According to vdW-DF-cx, trigonal Br₆KV₂ (space group P-31m, no. 162) (without spin polarization) has a V/N of 29.1 A^3/atom.

According to BEEF-vdW, ScNiLiAl (space group F-43m) has an elastic tensor component C44 of 60.15 GPa, a Poisson's ratio (Hill) of 0.256, a longitudinal wave velocity of the polycrystalline aggregate of 6.390 km/s, a polycrystalline shear wave velocity of 3.658 km/s and a Debye temperature derived from elastic moduli of 492.4 K.

According to DSH, tetragonal FrNbRb₂Te₄ (space group I-42m, no. 121) has a computed band gap of 2.56 eV.

At the HSE06 hybrid DFT level, tetragonal Pb₃Se₅Sn₂ (space group I4/mmm, no. 139) (+1% (001) biaxial strain) shows a computed band gap of 0.22 eV.